Calculated properties

crystal, symmetry, method, result
C2H12Cl4N4O2OsS2, "P-4, No. 81", r2SCAN+rVV10, number of 5d electrons per osmium atom in filled states 6.3; Os 5d-band center vs. VBM (occupied states) -2.84 eV; number of 2p electrons per carbon atom in filled states 1.9; C 2p-band center vs. VBM (occupied states) -6.51 eV; number of 2p electrons per oxygen atom in filled states 5.0; O 2p-band center vs. VBM (occupied states) -4.64 eV
CmPt2Sn, "P6_3/mmc, No. 194", DFT (r2SCAN), "number of 5s electrons per tin atom in filled states 1.3; tin 5s band centre (filled states only, Fermi level at zero) -8.17 eV; number of 5p electrons per tin atom in filled states 2.7; tin 5p band centre (filled states only, Fermi level at zero) -3.66 eV"
NiInB2O6, "P-1, No. 2", r2SCAN+U, number of 3d electrons per nickel atom in filled states 8.0; Ni 3d-band center vs. VBM (occupied states) -3.29 eV; number of 5s electrons per indium atom in filled states 0.5; In 5s-band center vs. VBM (occupied states) -5.81 eV; number of 5p electrons per indium atom in filled states 0.7; In 5p-band center vs. VBM (occupied states) -4.29 eV
LaCl2F, C2/c, DFT (r2SCAN), number of 5d electrons per lanthanum atom in filled states 1.1; La 5d-band center vs. VBM (occupied states) -2.38 eV; number of 4f electrons per lanthanum atom in filled states 0.2; La 4f-band center vs. VBM (occupied states) -1.78 eV; number of 3p electrons per chlorine atom in filled states 5.4; Cl 3p-band center vs. VBM (occupied states) -1.11 eV
SrYPdSe3, Cmcm, DFT (r2SCAN), "number of 4d electrons per yttrium atom in filled states 1.9; number of 4d electrons per palladium atom in filled states 9.2; palladium 4d band centre (filled states only, Fermi level at zero) -2.42 eV; number of 4p electrons per selenium atom in filled states 4.8; selenium 4p band centre (filled states only, Fermi level at zero) -2.77 eV"
Hf6MnBi2, P-62m, DFT (r2SCAN), "number of 6p electrons per bismuth atom in filled states 3.6; bismuth 6p band centre (filled states only, Fermi level at zero) -3.88 eV"
Nb2RhPd, P4/mmm, DFT (r2SCAN), "number of 4d electrons per niobium atom in filled states 4.2; niobium 4d band centre (filled states only, Fermi level at zero) -2.32 eV; number of 4d electrons per rhodium atom in filled states 8.2; rhodium 4d band centre (filled states only, Fermi level at zero) -2.90 eV; number of 4d electrons per palladium atom in filled states 9.1; palladium 4d band centre (filled states only, Fermi level at zero) -3.88 eV"
In3Ag2Ba, "Cmcm, No. 63", DFT (r2SCAN), "number of 5p electrons per barium atom in filled states 6.0; barium 5p band centre (filled states only, Fermi level at zero) -14.32 eV; number of 4d electrons per silver atom in filled states 9.8; silver 4d band centre (filled states only, Fermi level at zero) -5.19 eV; number of 5s electrons per indium atom in filled states 1.2; indium 5s band centre (filled states only, Fermi level at zero) -5.83 eV"
Sr2MgNpO6, P21/c, r2SCAN+U, number of 6d electrons per neptunium atom in filled states 1.7; Np 6d-band center vs. VBM (occupied states) -2.93 eV; number of 5f electrons per neptunium atom in filled states 3.6; Np 5f-band center vs. VBM (occupied states) -1.16 eV; number of 2p electrons per oxygen atom in filled states 4.9; O 2p-band center vs. VBM (occupied states) -1.76 eV
HfNi2Cu, I4/mmm, DFT (r2SCAN), "number of 5d electrons per hafnium atom in filled states 3.3; hafnium 5d band centre (filled states only, Fermi level at zero) -3.03 eV; number of 3d electrons per nickel atom in filled states 8.9; nickel 3d band centre (filled states only, Fermi level at zero) -2.04 eV; number of 3d electrons per copper atom in filled states 9.7; copper 3d band centre (filled states only, Fermi level at zero) -3.52 eV"
Ga3Pt4RhLa2, "P-4m2, No. 115", DFT (r2SCAN), "number of 5d electrons per platinum atom in filled states 8.9; platinum 5d band centre (filled states only, Fermi level at zero) -3.69 eV; number of 4s electrons per gallium atom in filled states 1.2; gallium 4s band centre (filled states only, Fermi level at zero) -7.02 eV; number of 4p electrons per gallium atom in filled states 2.1; gallium 4p band centre (filled states only, Fermi level at zero) -3.44 eV"
ScAgNa2I6, "R3, No. 146", r2SCAN+rVV10, number of 4d electrons per silver atom in filled states 9.9; Ag 4d-band center vs. VBM (occupied states) -2.49 eV; number of 3d electrons per scandium atom in filled states 1.6; number of 5p electrons per iodine atom in filled states 5.5; I 5p-band center vs. VBM (occupied states) -1.48 eV
Ga3PtSr3Ge2, "P-62m, No. 189", DFT (r2SCAN), "number of 4s electrons per germanium atom in filled states 1.6; germanium 4s band centre (filled states only, Fermi level at zero) -7.83 eV; number of 4p electrons per germanium atom in filled states 3.5; germanium 4p band centre (filled states only, Fermi level at zero) -1.56 eV"
VRb2Te3, "P-1, No. 2", r2SCAN+rVV10, number of 4p electrons per rubidium atom in filled states 6.0; Rb 4p-band center vs. VBM (occupied states) -11.17 eV; number of 3d electrons per vanadium atom in filled states 3.8; V 3d-band center vs. VBM (occupied states) -1.62 eV; number of 5s electrons per tellurium atom in filled states 1.8; Te 5s-band center vs. VBM (occupied states) -10.27 eV
La4Cu2Ag5, P2/m, DFT (r2SCAN), "number of 5d electrons per lanthanum atom in filled states 2.3; lanthanum 5d band centre (filled states only, Fermi level at zero) -2.04 eV; number of 4f electrons per lanthanum atom in filled states 0.1; lanthanum 4f band centre (filled states only, Fermi level at zero) -1.93 eV; number of 3d electrons per copper atom in filled states 9.7; copper 3d band centre (filled states only, Fermi level at zero) -3.17 eV"
VAg3O4, "C2/c, No. 15", DFT (r2SCAN), number of 4d electrons per silver atom in filled states 9.8; Ag 4d-band center vs. VBM (occupied states) -2.87 eV; number of 3d electrons per vanadium atom in filled states 3.0; V 3d-band center vs. VBM (occupied states) -4.55 eV; number of 2p electrons per oxygen atom in filled states 4.9; O 2p-band center vs. VBM (occupied states) -4.05 eV
Ag2RbCs3P2, "Pm, No. 6", r2SCAN+rVV10, number of 5p electrons per cesium atom in filled states 5.9; Cs 5p-band center vs. VBM (occupied states) -9.74 eV; number of 4p electrons per rubidium atom in filled states 6.0; Rb 4p-band center vs. VBM (occupied states) -12.47 eV; number of 4d electrons per silver atom in filled states 9.8; Ag 4d-band center vs. VBM (occupied states) -4.19 eV
AcMo(BO3)2, R-3, r2SCAN+U, number of 6d electrons per actinium atom in filled states 0.9; Ac 6d-band center vs. VBM (occupied states) -4.42 eV; number of 5f electrons per actinium atom in filled states 0.4; Ac 5f-band center vs. VBM (occupied states) -3.78 eV; number of 4d electrons per molybdenum atom in filled states 4.0; Mo 4d-band center vs. VBM (occupied states) -2.48 eV
C5H5N6NaO, "P2_1/c, No. 14", r2SCAN+rVV10, number of 1s electrons per hydrogen atom in filled states 0.6; H 1s-band center vs. VBM (occupied states) -5.87 eV
Y8P3NSe4, R-3m, DFT (r2SCAN), "number of 4p electrons per selenium atom in filled states 4.7; selenium 4p band centre (filled states only, Fermi level at zero) -4.55 eV"
TiTa5Nb2, I4/mmm, DFT (r2SCAN), "number of 3d electrons per titanium atom in filled states 2.8; titanium 3d band centre (filled states only, Fermi level at zero) -1.28 eV; number of 5d electrons per tantalum atom in filled states 4.0; tantalum 5d band centre (filled states only, Fermi level at zero) -1.66 eV; number of 4d electrons per niobium atom in filled states 4.4; niobium 4d band centre (filled states only, Fermi level at zero) -1.71 eV"
ZnCoSc3, "Fmmm, No. 69", DFT (r2SCAN), "number of 3d electrons per scandium atom in filled states 2.0; scandium 3d band centre (filled states only, Fermi level at zero) -1.56 eV; number of 3d electrons per cobalt atom in filled states 8.0; cobalt 3d band centre (filled states only, Fermi level at zero) -1.88 eV; number of 3d electrons per zinc atom in filled states 9.9; zinc 3d band centre (filled states only, Fermi level at zero) -7.29 eV"
GaMnCu2Te4, "I-42m, No. 121", r2SCAN+rVV10, "number of 3d electrons per copper atom in filled states 9.8; copper 3d band centre (filled states only, Fermi level at zero) -2.30 eV; number of 3d electrons per manganese atom in filled states 5.4; manganese 3d band centre (filled states only, Fermi level at zero) -3.23 eV; number of 4s electrons per gallium atom in filled states 1.2; gallium 4s band centre (filled states only, Fermi level at zero) -7.19 eV"
IrCe6Br10, "P-1, No. 2", r2SCAN+U, number of 5d electrons per cerium atom in filled states 1.8; Ce 5d-band center vs. VBM (occupied states) -3.29 eV; number of 4f electrons per cerium atom in filled states 1.2; Ce 4f-band center vs. VBM (occupied states) -1.45 eV; number of 5d electrons per iridium atom in filled states 7.7; Ir 5d-band center vs. VBM (occupied states) -3.04 eV